Calculations on the gas-phase reaction ZnMe(StBu) → ZnMe + StBu with r²SCAN-D4//PBE0-D3(BJ) (remark: not checked against measurements) yield a bond-breaking enthalpy at 298 K of 329.4 kJ/mol.
Calculations on Si on Al's site in alpha-Al2O3 (R-3c) (charge -1) with HSE06 yield a smallest eigenvalue of the on-site force-constant matrix of Si of 9.4 eV/Å², an intermediate principal on-site spring constant k_mid of silicon of 13.9 eV/Å² and a Si self-force constant along the stiffest principal axis of 15.8 eV/Å².
With r²SCAN + Boltzmann transport with a constant relaxation time, we obtain for tetragonal GaHf₂ (I4/mcm, No. 140) (r2SCAN structure) (remark: this method missed its lab check on Hall coefficients for a constant mean free path) an ordinary low-field Hall coefficient RH for B ∥ a at 295 K (negative for electrons) of 1.07 ×10⁻¹⁰ m³/C, a low-field ordinary Hall coefficient RH at 295 K for B ∥ c of 6.00 ×10⁻¹⁰ m³/C and an ordinary RH at 295 K (low-field limit, directional average, negative if electron-like) of 2.71 ×10⁻¹⁰ m³/C.
With r²SCAN+rVV10, we obtain for a coherent epitaxial Mo film on Pd(110) (2 monolayers) (remark: the slab's magnetism may be an artefact) an electronic work function (EWF) of 3.92 eV, a shortest adlayer–Pd(substrate) interatomic distance, first adlayer of 2.71 Å, a Bader charge per atom in the first layer of 0.44 e, a magnitude of the topmost atomic layer's Hirshfeld magnetic moment per atom (spin only) of 0.08 μB and a d-band center of the topmost atomic layer (EF = 0) of 0.03 eV.
Calculations on the initial uptake of Si2H6 with no inhibitor on Si0.5Ge0.5(100)-(2×1), with one Cl on each dimer atom versus amorphous SiO2 with 4.1 OH per nm² (precursor at 10 Pa) with transition-state theory on optB88-vdW//r²SCAN+rVV10 (no better than guessing on published processes) (remark: r2SCAN+rVV10 missed its lab check on sticking probabilities; first steps on ideal surfaces, not a film's selectivity; one patch of a glass that a learned potential made; the limits are for a further step that takes 1 s or no time; the slab has a lower form; this approach missed its lab check on selectivity; uptake on Cl-terminated SiGe may be too low) yield a lower bound on log10 of the ratio of the uptake rate on Cl-terminated SiGe to that on SiO₂ at 400 °C of -3.7, a lower bound on log10 of the ratio of the uptake rate on Cl-terminated SiGe to that on SiO₂ at 500 °C of -3.0, a lower bound on log10 of the ratio of the uptake rate on Cl-terminated SiGe to that on SiO₂ at 600 °C of -2.6, an upper bound on log10 of the uptake rate ratio of Cl-terminated SiGe to SiO₂ at 400 °C of -1.0, an upper bound on log10 of the uptake rate ratio of Cl-terminated SiGe to SiO₂ at 500 °C of -0.8 and an upper bound on log10 of the uptake rate ratio of Cl-terminated SiGe to SiO₂ at 600 °C of -0.5.
Calculations on *Hf(NH₃)Cl₂ → *Hf(NH₂)Cl₂ + *H on the Hf/N-terminated HfN(100) facet with harmonic transition-state theory on RPBE//rev-vdW-DF2 (remark: the program warned about an electronic state; the barrier may be too low, as DFT didn't follow the whole path) yield a log10 of the forward rate coefficient in s⁻¹ at 200 °C of 6.4, a log10 of the forward rate coefficient in s⁻¹ at 300 °C of 7.4, a log10 of the forward rate coefficient in s⁻¹ at 400 °C of 8.1 and a lg(k_rev/s⁻¹) at 300 °C, site-normalised, unit coverages of 0.1.
Calculations on the reaction MoO2Cl* + H2 → MoHOCl(OH)* on AlN(0001), with NH2 on three in four of the top Al atoms and NH3 on the rest, carrying the product of N-H* + MoO2Cl2 → N-MoO2Cl* + HCl (1.00 nm² cell) with r²SCAN+rVV10 (remark: not checked against measurements; the polar slab has an unscreened field; the precursor's own reaction is doubtful; the reference surface relaxed to a lower form) yield an Ea from the adsorbed state of 1.61 eV, an ETS − E(separated reactants) of 1.52 eV and a ΔEr for forming the adsorbed products from the non-interacting reactants of 0.74 eV.
With r²SCAN+rVV10, we obtain for one Zn atom on substrate-free monolayer 1H-MoS₂ with one vacant Mo site (remark: not checked against measurements; the atom falls into the opening, which then holds it; leaving the opening costs more) a barrier to cross the sheet from its landing position of 0.00 eV.
With r²SCAN+rVV10, we obtain for a surface Mo atom (bonded to H and 10 Mo; level with the adsorbate-free surface's top heavy atom; one of 2 alike) beside the adsorbed product of the step NMe2* → MeN=CH2* + H* (earlier: NMe2 is adsorbed alone) on uncovered (110) face of molybdenum (coverage 0.89 per nm²) (remark: the product may have lower forms) a d(Mo–H) of 1.91 Å, a Mo-Mo bond length (min) of 2.65 Å and a longest Mo-Mo bond distance of 3.14 Å.
Calculations on thermal ABC-type ALD of TaSi₂ (A = Ta(CH₃)₃Cl₂, B = SiH₄, C = H₂) on Si-terminated TaSi₂(101̄2) (doses: 10 Pa for 2 s then 100 Pa for 10 s then 100 Pa for 10 s, with 5 s purges) with a mean-field microkinetic model on r²SCAN+rVV10//rev-vdW-DF2 (worse than guessing on published processes) (remark: this model missed its lab check; the model has no sink for the precursor's carbon, so any that stays limits growth; saturation is unsure, as dense layers rebuild the surface; no growth of TaSi2, with solid SiC favoured; that may be false, as this functional puts deposition too far uphill; a gap in growth may be false, as a full layer can jam in the model) yield a net GPC (Si, 200 °C) of 0.022 atoms/nm² and a net GPC (Ta, 200 °C) of 0.011 atoms/nm².
With PBE0-D3(BJ), we obtain for the gas-phase reaction SnH3(NHtBu) → SnH3(NH2) + Me2C=CH2 an imaginary frequency of the transition state (absolute value) of 1092 cm⁻¹, a breaking C-H bond length in the transition state of 1.711 Å, a breaking N-C bond length in the transition state of 1.596 Å and an internuclear distance of the partially formed N-H bond in the activated complex of 1.136 Å.
With PBEsol + Landauer transport, we obtain for interstitial N at the asymmetric 70° grain boundary (10 -6 -4 1)/(8 -6 -2 -9) in hcp Ru (site ranked 2 of 130 from the most stable by a learned potential, 0.99 solute atoms per nm²) (remark: the same calculation in r2SCAN missed its lab check on pure metals' clean boundaries) a ΔRA relative to the clean boundary of 0.007 fΩ m², a RA product of 0.770 fΩ m², a mean probability of electron backscattering into the (10 6̄ 4̄ 1) grain for incidence from that grain of 51.8 %, a mean probability of electron backscattering into the (8 6̄ 2̄ 9̄) grain for incidence from that grain of 57.6 % and a ballistic Landauer conductance per unit area of 0.7111 ×10¹⁵ S/m².